tetragonal Sr2Cu2BiSb (strontium copper bismuth antimonide) [P-4m2]
functional: DFT (PBEsol)
bulk modulus B: 50 GPa